First-principles data

Task: estimate the WC result for rhombohedral Mg8ZnCdO10 (space group No. 166).
Answer: computed bandgap 2.2 eV